Computed values

## H2S adsorption complex on clean Pt(111), molecularly adsorbed at 0.94 per nm²
RPBE results
shortest bond length between an S atom of the adsorbate and an Pt atom of the surface: 2.33 angstrom